First-principles data

wurtzite MgTe (space group P63mc), Hf substituting for Mg, 1 in 18 by rMS-RPBEl -> computed widest gap near the Fermi level 2.521 eV, computed gap between filled and empty levels 0.467 eV [experimental value: undoped MgTe (β, wurtzite, P63mc): band gap 3.49 eV (direct)]
Pt₉ZnSn₂ (space group No. 123), neutral Zn on the Pt site (Zn_Pt) (site 3 of 4), 24 atoms per supercell, pure elements as reference by DFT-PBEsol -> formation energy -0.01 eV
wurtzite ZnSe (space group No. 186) by RS-DDH -> computed widest gap near the Fermi level 2.520 eV, computed gap between filled and empty levels 2.520 eV [experimental value: band gap 2.8 eV (wurtzite)]
CeScSi (space group No. 139), (001) surface, t_film = 7.8 Å by DFT-r2SCAN (remark: doubtful) -> surface energy 0.77 J/m2